Within RPA@r²SCAN, TiTaVC$_{2}$ [C2] is found to have a formation energy referenced to the Immm phases of TiTa$_{2}$C$_{2}$ and TiV$_{2}$C$_{2}$ of 28.65 meV per atom.